Simulation summary

We ran r²SCAN on a Ga atom (bonded to 5 O; 3.60 Å from the defect) at an O vacancy (charge 0; the missing O was bonded to 3 Ga; nearest metals Ga at 1.4 Å, Ga at 1.5 Å, Ga at 2.1 Å, Ga at 3.2 Å and Ga at 3.3 Å) in amorphous Ga-Zn oxide (Ga:Zn = 5:1) (remark: such values missed their lab check; a learned potential made the glass) and found that its ⁷¹Ga quadrupole coupling constant (C_Q) is -9.8 MHz and its EFG asymmetry parameter η is 0.68.

We ran RPBE-D3//r²SCAN+rVV10 on AlMe2Cl adsorbed on fluorinated monoclinic HfO2(-111), with 18.3 F per nm² (coverage 0.76 per nm², intact) (remark: not checked against measurements; counts from the monomer, though the vapour can be largely dimers; the surface is metastable, as it has a lower form; a bond of the surface opens) and found that its adsorption energy (negative if bound) is -0.92 eV.

When an isolated P⁰–Zn⁰ atom pair (state: lowest found, energy reference: free atoms) is calculated with scalar-relativistic LDA (remark: not checked against measurements), the potential energy of interaction with the atoms 1.8 Å apart is 0.258 eV, the potential energy of interaction with the atoms 2 Å apart is -0.677 eV and the potential energy of interaction with the atoms 2.2 Å apart is -0.743 eV.

When Sn on Cu's site in CuAl2 [I4/mcm] is calculated with r²SCAN (remark: not checked against measurements), the dissolution energy of Sn with elemental bulk Sn and Cu as reference states is 2.24 eV.

When the reaction SiF3-SiH3 + HF (Si-Si cleavage, aqueous, Si cluster model) (3 additional explicit water molecules, 1 M etchant, associative mechanism) is calculated with ωB97M-V/SMD//B3LYP-D4 (remark: this method missed its lab check), the Gibbs free energy of the reactant complex relative to the separated reactants at 25 °C is 21.2 kJ mol⁻¹, the ΔG‡(TS1) relative to separated reactants (Si–F formation + 2 H transfers, 25 °C) is 29.2 kJ mol⁻¹, the ΔG of the adduct intermediate with respect to the separate reactants at 25 °C is 8.2 kJ mol⁻¹, the Gibbs energy of the second transition state relative to the separated reactants (Si-O forms, Si-Si breaks and H transfer, 25 °C) is 102.9 kJ/mol and the ΔG(separated reactants → product complex) at 25 °C is -103.8 kJ mol⁻¹.

We ran r²SCAN+rVV10 on the etch step *RuCl3 + *Cl → RuCl4(g) (the Ru is an adatom, and takes Cl from the terrace) on Ru(0001) with 6.0 Cl/nm² on the terrace (1.01 nm² surface cell) (remark: not checked against measurements; a structure isn't fully relaxed; the open-shell product is less sure) and found that its max_(i<j) (E_j − E_i) along the reaction path, including desorption is 5.00 eV.

We ran PBE0-D3(BJ)//ωB97X-D3(BJ) on the gas-phase dissociative electron attachment e⁻ + Al(OiPr)2 → Al(OiPr) + OiPr⁻ (remark: not checked against measurements) and found that its thermochemical threshold at 0 K is 1.10 eV.

When the surface step CH3CH2CH2(ads) → CH3CH2CH(ads) + H(ads) on CsCl-structured RuSi(110) with mixed Ru/Si termination is calculated with optB88-vdW//rev-vdW-DF2 (remark: the same calculation in rev-vdW-DF2 missed its lab check), the E_a from the adsorbed reactant is 0.81 eV.

We ran scalar-relativistic r²SCAN on an isolated Tl⁰–Bi⁰ atom pair (interaction energy as a fraction of the bare internuclear repulsion, lowest state identified) (remark: not checked against measurements; lacks spin-orbit coupling, which matters here) and found that its interatomic screening function at 1.2 Å separation is 0.00226, its interatomic screening function at 1.3 Å separation is 0.00159, its interatomic screening function at 1.4 Å separation is 0.00111, its interatomic screening function at 1.5 Å separation is 0.000778, its interatomic screening function at 1.6 Å separation is 0.000541 and its interatomic screening function at 1.8 Å separation is 0.000254.

When the point defect H(i) in W [#223] (lowest-energy site, H referenced to gas-phase H2) is calculated with RPBE on rescaled r²SCAN geometries, the solution energy E_sol excluding zero-point energy is 0.65 eV and the heat of solution with the ZPE correction calculated in r2SCAN is 0.75 eV.

We ran r²SCAN-D4//ωB97X-D3(BJ) on the gas-phase dissociative electron attachment e⁻ + MgI → Mg + I⁻ (remark: not checked against measurements) and found that its thermochemical threshold at 0 K is -0.78 eV.

We ran LAK on r²SCAN geometries on a Zn atom (bonded to 3 O; to 4 O without the defect; 3.85 Å from the defect) at an O vacancy (charge 0; the missing O was bonded to 1 In and 3 Zn; nearest metals Zn at 1.6 Å, In at 1.6 Å, Zn at 2.3 Å, Zn at 3.0 Å and Zn at 3.1 Å) in low-density amorphous InGaZnO4 (4.75 g/cm³) (remark: such values missed their lab check; a learned potential made the glass; includes a lasting rearrangement of the glass) and found that its ⁶⁷Zn quadrupole coupling C_Q (eQV_zz/h) is 62.4 MHz.

We ran RPBE on the point defect W(Ru) in Ru2Al3 [#139] (remark: not checked against measurements) and found that its ΔE_f relative to the most stable W site (Ru-rich limit set by E_f = 0 for a native defect) is 3.57 eV, its ΔE_f relative to the most stable W site (Al-rich limit set by E_f = 0 for a native defect) is 0.10 eV and its relative formation energy of W (most stable site = 0) at chemical potentials midway between the two limits is 1.83 eV.

We ran LDA on wurtzite-structure Ga0.75Sc0.25N with 2.08% of its cation sites occupied by Lu (stress-free, single Ga35Sc12LuN48 special quasirandom structure, lowest-barrier path found without constraints for polarization reversal in 48 formula units) (remark: not checked against measurements) and found that its polarisation switching barrier is 89.3 meV per formula unit.

We ran HISS + one-dimensional multiphonon theory with HSE06 coupling on F on N's site in wurtzite GaN [P63mc] (net spin 1 μB at charge +1 and 0 μB at charge 0) (remark: one charge is never the lowest (negative U); near or past the s-wave limit, so it only shows fast capture; such values missed their lab check badly, and real capture can be far faster) and found that its direct MPE electron capture cross section at 300 K (initial charge +1) is 5.8e-12 cm².

When slip by 1/2[1-10] on the (111) plane in InP [#216] (shuffle-set slip, 2×10²⁰ conduction electrons per cubic centimeter) is calculated with PBEsol on r²SCAN geometries (remark: not checked against measurements), the unstable stacking-fault energy, also relaxed sideways is 747 mJ/m².